Calculated properties

non-crystalline InGaZnO$_4$, O vacancy (charge +1; the missing O was bonded to 1 In, 1 Ga and 2 Zn; nearest metals Ga at 1.9 Å, Zn at 2.2 Å, Zn at 2.3 Å, In at 2.4 Å and Zn at 3.3 Å) / HSE06 on r2SCAN geometries (remark: not checked against measurements; a learned potential made the glass; it may ionize in a larger cell; this form is never the stable one in HSE06) / standard deviation of the whole ESR pattern from In, Ga and H hyperfine splittings 70.8 mT / standard deviation of the whole ESR pattern from In, Ga and H hyperfine splittings (without the nucleus that adds most) 23.9 mT / participation ratio of the spin (as a share of a cell of about 170 atoms) 0.039
amorphous gallium-zinc oxide (5:1 Ga:Zn), O vacancy holding one H (charge 0; as H on metal; the missing O was bonded to 3 Ga; nearest metals Ga at 1.9 Å, Ga at 1.9 Å, Ga at 2.0 Å, Ga at 3.6 Å and Zn at 3.7 Å) / LAK on r2SCAN geometries (remark: not checked against measurements; a learned potential made the glass; this form is never the stable one in HSE06) / standard deviation of the whole ESR pattern from In, Ga and H hyperfine splittings 69.6 mT / standard deviation of the whole ESR pattern from In, Ga and H hyperfine splittings (without the nucleus that adds most) 48.9 mT / participation ratio of the spin (as a share of a cell of about 170 atoms) 0.041